Calculated properties

Crystal  Space group  Functional  Remark  Result
CrIrSi2  Pm-3m  r2SCAN meta-GGA  -  highest magnetic moment on any atom 1.47 μB; magnetization 0.00 T; spin polarization ratio at the Fermi energy (absolute value) 0.00 %; E(lowest non-FM order) − E(FM) -25 meV per magnetic atom
Ga2RuO6  P21/c  r2SCAN meta-GGA  -  highest magnetic moment on any atom 0.50 μB; magnetization 0.00 T; E(lowest non-FM order) − E(FM) -37 meV per magnetic atom
Y2CoVN4  P2_1/c  r2SCAN meta-GGA  -  highest magnetic moment on any atom 1.96 μB; magnetization 0.00 T; E(lowest non-FM order) − E(FM) -14 meV per magnetic atom
ZnFe3(P2O7)2  P2_1/c  r2SCAN+U  the magnetic order is undecided  highest magnetic moment on any atom 3.44 μB; magnetization 0.20 T; E(lowest non-FM order) − E(FM) -3 meV per magnetic atom
CaNdNi6  R3m  r2SCAN meta-GGA  4f moments left out; the magnetic order is undecided  highest magnetic moment on any atom 0.49 μB; magnetization 0.15 T; spin polarization ratio at the Fermi energy (absolute value) 36 %
Hf6Nb2Mn11  R-3m  r2SCAN meta-GGA  -  highest magnetic moment on any atom 3.15 μB; magnetization 0.08 T; spin polarization ratio at the Fermi energy (absolute value) 8 %
CsCl-type HfN  -  r2SCAN meta-GGA  -  highest magnetic moment on any atom 0.07 μB; magnetization 0.07 T; spin polarization ratio at the Fermi energy (absolute value) 18 %
ZnMnO2  Pna2_1  r2SCAN+U  -  highest magnetic moment on any atom 4.03 μB; magnetization 0.00 T; E(lowest non-FM order) − E(FM) -78 meV per magnetic atom
CoFeC2N6H12S4  P1  r2SCAN+rVV10  the magnetic order is undecided  highest magnetic moment on any atom 3.27 μB; magnetization 0.04 T; E(lowest non-FM order) − E(FM) -276 meV per magnetic atom
Gd4O5  P-3m1  r2SCAN meta-GGA  -  highest magnetic moment on any atom 6.87 μB; magnetization 0.00 T; E(lowest non-FM order) − E(FM) -19 meV per magnetic atom
V3MoO6  Ia-3  r2SCAN+U  the magnetic order is undecided  highest magnetic moment on any atom 1.72 μB; magnetization 0.16 T; E(lowest non-FM order) − E(FM) -15 meV per magnetic atom
YMn3Co2  Cmmm  r2SCAN meta-GGA  -  highest magnetic moment on any atom 3.72 μB; magnetization 0.57 T; spin polarization ratio at the Fermi energy (absolute value) 36 %; E(lowest non-FM order) − E(FM) -26 meV per magnetic atom